compound & space group & system & functional & remark & result \\
\hline
BiO$_{4}$Te & Cc & neutral missing tellurium atom (3-fold site), 24-site supercell, all Δμ = 0 relative to the elemental phases & HSE06 & doubtful: it includes the strain energy of another functional's geometry & defect formation energy 6.42 eV \\
In$_{3}$Mg$_{3}$Pd$_{2}$Ru & P-62m & - & PBEsol & - & energy of formation -0.35 eV per atom \\
ordered Hf$_{0.25}$Ti$_{0.75}$Si & Pmc2$_{1}$ & neutral missing titanium atom (site 1 of 2), 32-site supercell, all Δμ = 0 relative to the elemental phases & HSE06 & doubtful: it includes the strain energy of another functional's geometry & defect formation energy 3.73 eV \\
Cu$_{4}$Ni & I4/mmm & neutral missing nickel atom, Ni-rich case, periodic cell with 25 atoms & r2SCAN & doubtful: the cells may be in different spin or electronic states, so their differences needn't come from the stated change & defect formation energy 1.11 eV \\